With HISS, we obtain for Ti2V3C4 (C2/m, monoclinic) (P = 4 GPa) a mean density of states in a window of roughly ±0.2 eV centred on EF of 0.279 states/eV per atom.

With GGA-PBEsol, we obtain for Ba4Mg (I4/m, tetragonal) a mean density of states in a window of roughly ±0.2 eV centred on EF of 1.604 states/eV per atom.

With HSE06, we obtain for CdSnSe2 (P4/mmm, tetragonal) a mean density of states in a window of roughly ±0.2 eV centred on EF of 0.140 states/eV per atom.

With r²SCAN, we obtain for Ag5Li (Pmmm, orthorhombic) (in the Ag5Cu lattice) a mean density of states in a window of roughly ±0.2 eV centred on EF of 0.251 states/eV per atom.

Calculations on Si5CGe4 (R3m, rhombohedral) (uniaxial [0001] strain of -3%, laterally clamped) with HSE06 yield a mean density of states in a window of roughly ±0.2 eV centred on EF of 0.033 states/eV per atom, an energy difference ΔE with respect to the unstrained lattice of 12.61 meV per atom and a uniaxial normal stress (compression negative) of -7.192 GPa.

With LDA, we obtain for LiS8 (P-1) (at 1.5 GPa) a mean density of states in a window of roughly ±0.2 eV centred on EF of 0.229 states/eV per atom.

Calculations on YB2C2 (P4/mbm, tetragonal) with GGA-PBEsol yield a mean density of states in a window of roughly ±0.2 eV centred on EF of 0.176 states/eV per atom.

With HSE06, we obtain for Mn2RhGe (P4/mmm) a mean density of states in a window of roughly ±0.2 eV centred on EF of 0.442 states/eV per atom, a spin polarization around the Fermi energy of 8.17 % and a max. atomic spin moment ms of 4.230 Bohr magnetons.

Calculations on Zr2CuAl2 (P4/mbm, tetragonal) (in the Zr2AuAl2 lattice) with HISS yield a mean density of states in a window of roughly ±0.2 eV centred on EF of 0.332 states/eV per atom.

Calculations on Ti3RuCN3 (R3m, rhombohedral) (in the Ti3NbCN3 lattice) with r²SCAN yield a mean density of states in a window of roughly ±0.2 eV centred on EF of 0.466 states/eV per atom.

Calculations on Al2NP (P-4m2, tetragonal) (uniaxial strain ε = -2.4% along [100]) with GGA-PBEsol (remark: doubtful: the average over energy may be far from the value at the Fermi level itself, and can even change the other way) yield a mean density of states in a window of roughly ±0.2 eV centred on EF of 0.129 states/eV per atom.

Calculations on YHf2Al6 (P6/mmm, hexagonal) with LDA yield a mean density of states in a window of roughly ±0.2 eV centred on EF of 0.333 states/eV per atom.

Calculations on NiRh2Zn3 (P4/mmm, tetragonal) with WC yield a mean density of states in a window of roughly ±0.2 eV centred on EF of 0.498 states/eV per atom.

With GGA-PBEsol, we obtain for La2AsTe (R-3m, rhombohedral) ((11-20) biaxial strain, ε∥ = +1%, ε⊥ = 0) a mean density of states in a window of roughly ±0.2 eV centred on EF of 0.450 states/eV per atom, a ⟨vF⟩ of 5.295 10⁵ m/s, an energy difference ΔE with respect to the unstrained lattice of 2.870 meV per atom and an average in-plane normal stress (+ tensile, − compressive) of 1.469 GPa.

With BEEF-vdW, we obtain for Rh3P2 (P-4m2, tetragonal) a mean density of states in a window of roughly ±0.2 eV centred on EF of 0.523 states/eV per atom.

Calculations on In2AlP2As (P-3m1, trigonal) with GGA-PBEsol yield a mean density of states in a window of roughly ±0.2 eV centred on EF of 0.437 states/eV per atom, a Hill-averaged shear modulus GH of 36.64 GPa, an E_VRH of 96.28 GPa, a C11 of 134.3 GPa, a C12 of 57.97 GPa and a C13 of 66.69 GPa.